Q: What does DFT-PBEsol give for BaCa₂Bi₂ (P-3m1) (remark: doubtful: the cell and its end members may not have kept one structure)?
A: The E_mix (ref. Ba₃Bi₂ and Ca₃Bi₂, both P-3m1) is -41.7 meV/atom.